Calculated properties

D019 Ir₃Mo, (0001) in-plane biaxial strain of -0.75% by TPSS -> average DOS within approximately ±0.2 eV of the Fermi level 0.589 states/eV per atom
TiTaNi2Al4 (space group Pmm2), -2% uniaxial strain along [001] by HSE03+SOC -> average DOS within approximately ±0.2 eV of the Fermi level 0.474 states/eV per atom, energy relative to the unstrained structure 3.661 meV atom⁻¹, uniaxial stress (tension positive) -4.084 GPa
AlGa₂PdPt₂Ti₃ (space group Amm2, #38) by mBEEF (remark: doubtful: the average over energy may be far from the value at the Fermi level itself, and can even change the other way) -> average DOS within approximately ±0.2 eV of the Fermi level 0.557 states/eV per atom
Si₄TiZr₅ (space group P4/m, #83) by DFT-HSE06 -> average DOS within approximately ±0.2 eV of the Fermi level 0.619 states/eV per atom
Co₆NbTa (space group Fm-3m, #225), (110) in-plane biaxial strain of +2% by DFT-PBEsol -> average DOS within approximately ±0.2 eV of the Fermi level 1.047 states/eV per atom, energy relative to the unstrained structure 15.19 meV atom⁻¹, mean biaxial stress (tension positive) 10.14 GPa
Ge₂Rh₂Ti (space group I4/mmm, #139) by DFT-r2SCAN -> average DOS within approximately ±0.2 eV of the Fermi level 0.547 states/eV per atom
Ag₂AsBa₂Sn (space group P-6m2, #187) by AM05 -> average DOS within approximately ±0.2 eV of the Fermi level 0.574 states/eV per atom
Ag₇Pt (space group Fm-3m, #225) by HSEsol -> average DOS within approximately ±0.2 eV of the Fermi level 0.190 states/eV per atom
SnSi3 (space group P-6m2) by DFT-r2SCAN -> average DOS within approximately ±0.2 eV of the Fermi level 0.096 states/eV per atom
CrB-type GeY (space group Cmcm, #63) by DFT-r2SCAN -> average DOS within approximately ±0.2 eV of the Fermi level 0.457 states/eV per atom, average Fermi velocity 4.960 10⁵ m/s
Li₃Ni (space group P4/mmm, #123), in the unit cell of NiAu₃ by WC -> average DOS within approximately ±0.2 eV of the Fermi level 0.490 states/eV per atom, average Fermi velocity 5.288 10⁵ m/s
CHf₂N₃Zr₂ (space group P4/mmm, #123), in the unit cell of Hf₂Nb₂CN₃ by DFT-HSE06 -> average DOS within approximately ±0.2 eV of the Fermi level 0.212 states/eV per atom